DFT results

Formula; Symmetry; System; Theory; Remark; Single-band carrier concentration at 295 K from the absolute value of the mean R_H [×10²² cm⁻³]; Hall-effect mobility at 295 K per nm of carrier mean free path [cm2/V·s]
γ-ZrNiH3; -; r2SCAN-optimized geometry with lattice parameters a < c < b; r2SCAN with spin–orbit coupling + Boltzmann transport with a constant mean free path; the same calculation in r2SCAN missed its lab check; 7.26; 0.597
Cs; Fm-3m; r2SCAN structure; PBEsol + Boltzmann transport with a constant mean free path; the same calculation in r2SCAN missed its lab check; 1.01; 1.94
LiLaSn2; Cmcm; crystal structure from r2SCAN, cell edges c, a, b in order of increasing length; LAK + Boltzmann transport with a constant mean free path; "the same calculation in r2SCAN missed its lab check; so anisotropic that a polycrystal's value can lie far from the mean"; 0.401; 4.81
covellite CuS; P63/mmc; r2SCAN structure; HSE06 + Boltzmann transport with a constant mean free path; "the same calculation in r2SCAN missed its lab check; so anisotropic that a polycrystal's value can lie far from the mean"; 1.30; 2.18
LaPdPb; P-62m; r²SCAN geometry; PBEsol + Boltzmann transport with a constant mean free path; "the same calculation in r2SCAN missed its lab check; so anisotropic that a polycrystal's value can lie far from the mean"; 1.58; 1.01
CaNiIn4; Cmcm; r2SCAN-optimized geometry with lattice parameters a < c < b; PBEsol + Boltzmann transport with a constant mean free path; the same calculation in r2SCAN missed its lab check; 3.84; 1.03
Y3Ni4B4C3; I4/mmm; r²SCAN geometry; HSE06 + Boltzmann transport with a constant mean free path; the same calculation in r2SCAN missed its lab check; 1.14; 2.61
α-V3S; -; r²SCAN geometry; r2SCAN + Boltzmann transport with a constant mean free path; "this method missed its lab check; the bands' parts of the mean Hall coefficient nearly cancel, so unequal scattering could change even its sign"; 4.24; 0.694
Zr5Pb3Si; P6_3/mcm; r²SCAN geometry; r2SCAN with spin–orbit coupling + Boltzmann transport with a constant mean free path; "the same calculation in r2SCAN missed its lab check; the mean Hall coefficient's sign depends on the scattering that is assumed"; 3.84; 0.668
hcp hafnium; -; r²SCAN geometry; HSE06 + Boltzmann transport with a constant mean free path; the same calculation in r2SCAN missed its lab check; 3.69; 1.14
LaNiC2 (lanthanum nickel carbide); Amm2; structure optimized with r2SCAN, axes chosen so that c > b > a; HSE06 + Boltzmann transport with a constant mean free path; "the same calculation in r2SCAN missed its lab check; so anisotropic that a polycrystal's value can lie far from the mean"; 5.86; 0.582
Lu2Pd2In; P4/mbm; r²SCAN geometry; PBEsol + Boltzmann transport with a constant mean free path; the same calculation in r2SCAN missed its lab check; 10.5; 0.328
CaNiGe; P4/nmm; r²SCAN geometry; HSE06 + Boltzmann transport with a constant mean free path; "the same calculation in r2SCAN missed its lab check; so anisotropic that a polycrystal's value can lie far from the mean"; 6.99; 0.754
palladinite (palladium(II) oxide); -; r²SCAN geometry; LAK + Boltzmann transport with a constant mean free path; "the same calculation in r2SCAN missed its lab check; it has a gap, or nearly one, in some functional, so may be no metal; the mean Hall coefficient's sign depends on the scattering that is assumed"; 1.64; 0.409
Au2InGa2; P6_3/mmc; r²SCAN geometry; HSE06 + Boltzmann transport with a constant mean free path; the same calculation in r2SCAN missed its lab check; 13.1; 0.393
Mo2CoB2; Immm; structure optimized with r2SCAN, axes chosen so that c > b > a; LAK + Boltzmann transport with a constant mean free path; the same calculation in r2SCAN missed its lab check; 8.32; 0.731
LaNi2Sn2; I4/mmm; r2SCAN structure; PBEsol + Boltzmann transport with a constant mean free path; the same calculation in r2SCAN missed its lab check; 3.99; 1.29
tetragonal YC2; I4/mmm; r2SCAN structure; r2SCAN + Boltzmann transport with a constant mean free path; this method missed its lab check; 2.47; 2.37
Li2CdPb; F-43m; r²SCAN geometry; r2SCAN + Boltzmann transport with a constant mean free path; "this method missed its lab check; the lattice has imaginary phonons at 295 K in one or more functionals; the bands' parts of the mean Hall coefficient nearly cancel, so unequal scattering could change even its sign"; 0.455; 2.64
LaIr2Si2; I4/mmm; r²SCAN geometry; r2SCAN with spin–orbit coupling + Boltzmann transport with a constant mean free path; "the same calculation in r2SCAN missed its lab check; so anisotropic that a polycrystal's value can lie far from the mean"; 2.08; 1.57
NaAuSn; Pnma; r2SCAN structure, axes b < a < c; PBEsol + Boltzmann transport with a constant mean free path; the same calculation in r2SCAN missed its lab check; 2.34; 1.09
CaPtSi; P2_1/c; r2SCAN-optimized geometry with lattice parameters b < a < c; r2SCAN + Boltzmann transport with a constant mean free path; "this method missed its lab check; the bands' parts of the mean Hall coefficient nearly cancel, so unequal scattering could change even its sign"; 2.22; 0.766
CaZn2Si2; I4/mmm; r²SCAN geometry; r2SCAN + Boltzmann transport with a constant mean free path; "this method missed its lab check; the bands' parts of the mean Hall coefficient nearly cancel, so unequal scattering could change even its sign"; 2.57; 0.925
HfNiGe; Pnma; r2SCAN-optimized geometry with lattice parameters b < a < c; PBEsol + Boltzmann transport with a constant mean free path; "the same calculation in r2SCAN missed its lab check; so anisotropic that a polycrystal's value can lie far from the mean"; 0.327; 1.88